{"formula": "Rb₂Tl₂Se₂S", "sg": "C2/m", "xc": "r²SCAN+rVV10", "heat of formation [eV/atom]": -0.80}
{"formula": "Sc2AlGeC", "sg": "P4/mmm", "xc": "r2SCAN", "heat of formation [eV/atom]": -0.63}